{"compound": "monoclinic CaMg3C6", "space_group": "Pm", "method": "HSE06", "remark": "doubtful: it includes the strain energy of another functional's geometry", "ΔE_mix vs. Pnnm Mg2C3 and Pnnm Ca2C3 [meV atom⁻¹]": 25.67}